{"compound": "Al(CH2CHCH2)(C2H5)2(a) → Al(C2H5)2(a) + CH2CHCH2(a) at the Al-terminated NiAl(100) surface", "method": "rev-vdW-DF2", "Al-C distance in the transition state (breaking bond) [Å]": 2.71, "magnitude of the transition state's imaginary frequency (rigid slab) [cm-1]": 32, "net Bader charge on the adsorbate in the transition state [e]": -2.23, "zero-point correction to the forward barrier [eV]": -0.01}